Within r²SCAN, Sc₃RuAg₂ (110) (space group P4/mmm, No. 123) (6.9 Å film) is found to have a work function of 3.70 eV.
Neutral In on the Al site (site 2 of 2) in InAlN₂ (space group R3m, No. 160) (32-atom cell) was studied in HSE06, where its computed widest gap near the Fermi level equals 1.594 eV and its computed gap between filled and empty levels equals 1.594 eV. As measured, Al0.5In0.5N (alloy, wurtzite, P63mc) has an optical gap of 2.56 eV (film, sputtered on sapphire, degenerate n-type 10^20-10^21 cm-3, Burstein-Moss shifted).